* In_Si near the a-SiO₂/a-InGaZnO₄ interface, 1.4 Å into the amorphous SiO2 from interface 1, at a site bonded to 4 O, Fermi level at the VBM of amorphous InGaZnO4, against tetragonal In and Si: DFT (r2SCAN) (remark: one site in one model; not checked against measurements) ΔH_f (q = 0) 7.12 eV, ΔH_f (q = -1) 7.12 eV
* amorphous oxide with a metal composition of In:Ga:Zn = 5:1:6, O atom (bonded to 1 In and 3 Zn; 2.61 Å from the defect) at an O vacancy holding two H (charge 0; as two H on metals; the missing O was bonded to 1 In and 2 Zn; nearest metals Zn at 1.9 Å, In at 2.1 Å, Zn at 2.1 Å, Zn at 2.8 Å and Zn at 3.0 Å): DFT (r2SCAN) (remark: such values missed their lab check; a learned potential made the glass; includes a lasting rearrangement of the glass) ¹⁷O quadrupolar coupling constant C_Q -1.86 MHz, EFG tensor asymmetry 0.58